Computed values

HISS + one-dimensional multiphonon theory with HSE06 coupling run on rhombohedral perovskite LaAlO3, Mn on the Al site (MnAl), μ_tot(q = 0) = 4 μB, μ_tot(q = -1) = 5 μB (remark: depends on where the coupling is taken; such values missed their lab check badly, and real capture can be far faster) finished: direct multiphonon capture cross-section at 300 K (electron capture at charge 0) = 8.3e-17 cm²
B3LYP-D4/C-PCM run on INT2 for Si–Ge bond cleavage in Si(OH)2F-GeH3 (SiGe cluster model) by aqueous HF2⁻, 3 further explicit waters, etchant at 1 mol/L, associative path; at this point: with the bond broken and a new group on the center finished: Si-Ge distance (bond to the leaving group) = 4.239 Å
r2SCAN+rVV10//rev-vdW-DF2 run on MoCp(CO)2(NO) adsorbed on Mo(110) precovered with 4.6 O per nm², simulation cell of 1.75 nm² in the surface plane (remark: the same calculation in rev-vdW-DF2 missed its lab check on clean surfaces; an adsorbed state may be short-lived; it may split as it lands) finished: change in adsorption energy from the clean surface (positive if weaker) = 0.13 eV
rev-vdW-DF2 run on Ru(Me-amd)(CO)2 adsorbed on Al/Ru-terminated RuAl(110), Me-amd: N,N'-dimethylacetamidinate finished: C-C bond length within the adsorbate = 1.51 Å, longest Ru-C bond length within the adsorbate = 2.32 Å, longest C-O bond length within the adsorbate = 1.19 Å
PBEsol (partly with r2SCAN force constants) + T-matrix and Boltzmann transport run on AlN, Cr on the Al site (CrAl), uncharged, 3 unpaired electrons per defect, mean over crystal directions (remark: the same calculation in r2SCAN missed its lab check; leaves out scattering by the defect's spin or reorientation; from a small supercell, whose images affect the defect strongly; the force constants are rough; sensitive to a small gap between the defect's levels) finished: threshold defect concentration (lowering the lattice thermal conductivity at 300 K by 10%) = 2.9e+18 cm⁻³, threshold defect concentration (lowering the lattice thermal conductivity at 300 K by 50%) = 5e+19 cm⁻³
r2SCAN meta-GGA run on ordered In0.25Al0.75As (P-43m), Ru on the Al site (RuAl), chemically ordered alloy (remark: the spin is unsure) finished: unpaired electrons (charge +1) = 0.0, unpaired electrons (charge 0) = 1, unpaired electrons (charge -2) = 3, local moment on the Ru atom (charge 0, in its PAW sphere) = 0.66 μB, local moment on the Ru atom (charge -2, in its PAW sphere) = 1.83 μB
r2SCAN meta-GGA run on amorphous In-Zn-O with In:Zn = 2:1, O atom (bonded to 2 In and 2 Zn; 2.60 Å from the defect) at interstitial H (charge -1; as a hydroxyl; nearest metals Zn at 2.4 Å, Zn at 2.7 Å, Zn at 2.7 Å, In at 2.8 Å and In at 2.9 Å) (remark: such values missed their lab check; a learned potential made the glass; it may ionize in a larger cell; metals trap two of the electrons, and in HSE06 such forms are almost never as stable as charge +1; includes a lasting rearrangement of the glass) finished: quadrupole coupling C_Q of ¹⁷O = -2.57 MHz, field-gradient asymmetry η = 0.68
binary-encounter-Bethe (BEB) theory on G0W0 levels//ωB97X-D3(BJ) run on gaseous ZrF4(OMe2), name: (dimethyl ether)tetrafluorozirconium (remark: not checked against measurements) finished: electron-impact ionization rate coefficient (Maxwellian electrons, kT = 2 eV) = 7.6e-17 m³/s, electron-impact ionization rate coefficient (Maxwellian electrons, kT = 3 eV) = 1.1e-15 m³/s, electron-impact ionization rate coefficient (Maxwellian electrons, kT = 5 eV) = 1.1e-14 m³/s, electron-impact ionization rate coefficient (Maxwellian electrons, kT = 10 eV) = 7.6e-14 m³/s
DFT (PBEsol) run on Co-site Ru at the commensurate B20 CoSi(001)/TiN(111) heterointerface, Ti-terminated on the TiN side, one solute atom per 1.15 nm², with TiN strained 1.5% and -2.4% to fit a 6:15 surface-cell match at 0° rotation (remark: the same calculation in r2SCAN missed its lab check; an idealized interface, with no sites tried inside the TiN; the interface was relaxed in a higher electronic state; the conductor would break within itself first) finished: Rice-Wang change in the work of separation per solute atom (negative if embrittling) (solute on the TiN fracture surface) = 2.40 eV
RPBE on r2SCAN geometries run on Nb2N (P-31m), Sb on the N site (SbN), lowest of the nonequivalent sites, elemental-reference or zero-vacancy-energy bounds for the rich limits, equilibrium with other compounds disregarded (remark: not checked against measurements) finished: solution energy (Nb-rich, Sb from bulk Sb) = 5.60 eV, solution energy (N-rich, Sb from bulk Sb) = 8.03 eV
PBEsol ΔSCF on r2SCAN+rVV10 geometries run on hydroxylated wurtzite ZnO(0001), with 5.6 bridging OH per nm², O atom (bonded to H and C, and to Zn of the surface; accepting an H bond from O, donating an H bond to O) of intact adsorbed acetylacetone (enol), coverage 0.92 per nm² (remark: not checked against measurements; the slab has an unscreened polarization field; at best metastable, as a reacted form is lower; a bond of the surface opens) finished: core-level O 1s binding-energy shift (relative to O bonded to H and C in gaseous Hacac) = -3.11 eV
r2SCAN meta-GGA run on MgZn7Se8 (F-43m), Sn on Se's site, an ordered alloy, on the 16e site with 4 Zn neighbours at a mean 2.47 Å (remark: the spin is unsure) finished: unpaired electrons (charge +4) = 0.0, unpaired electrons (charge 0) = 2, unpaired electrons (charge -1) = 1, unpaired electrons (charge -2) = 0.0, local moment on the Sn atom (charge 0, in its PAW sphere) = 0.51 μB
PBEsol + non-self-consistent spin-orbit coupling on rescaled r2SCAN geometries run on Al3Zr (I4/mmm), free-standing (110) slab, 0.42 nm thick,, D0₂₃-type film of 3 atomic planes, Al termination on both sides, T = 300 K, I ∥ [1-1-1] (remark: not checked against measurements; partly reconstructed from the ideal cut; very sensitive to the Fermi level) finished: ballistic conductance per width (Fermi level shifted by -0.2 eV) = 2.62 G₀/nm, ballistic conductance per width (Fermi level shifted by -0.1 eV) = 2.27 G₀/nm, ballistic conductance per width (Fermi level shifted by +0.1 eV) = 1.69 G₀/nm, ballistic conductance per width (Fermi level shifted by +0.2 eV) = 1.64 G₀/nm
HSE06 hybrid DFT run on zinc-blende Si0.5Ge0.5 (F-43m), Cd on the Si site (CdSi), an ordered alloy, charge -1, spin 1/2, about Cs symmetry, nucleus: Si with 4 Ge at 2.39 to 2.41 Å, 6.2 Å from the atom with the most spin, mean of 2 alike (remark: sensitive to the k-mesh; the isotropic part lacks core polarization) finished: principal ²⁹Si hyperfine value (smallest in size) = -6.20 MHz, principal ²⁹Si hyperfine value (middle in size) = -6.61 MHz, principal ²⁹Si hyperfine value (largest in size) = -17.4 MHz
HSE06 on r2SCAN geometries run on am-In2O3, In atom (bonded to 6 O; 2.64 Å from the defect) at interstitial H (charge +1; as a hydroxyl; nearest metals In at 2.5 Å, In at 2.6 Å, In at 2.7 Å, In at 2.8 Å and In at 3.0 Å) (remark: such values missed their lab check, which had only other elements; a learned potential made the glass) finished: quadrupole coupling C_Q of ¹¹⁵In = -161 MHz
HSE06 hybrid DFT run on Sb replacing Si near the interface of a SiO2 overlayer on Si3N4, 1.3 Å deep in the a-SiO2 layer measured from interface 2, bonded to 1 N and 3 O (remark: one site in one model; shallow levels aren't counted) finished: stable charge with the Fermi level at the VBM of amorphous Si3N4 = 1 e, stable charge with the Fermi level at the CBM of amorphous Si3N4 = -1 e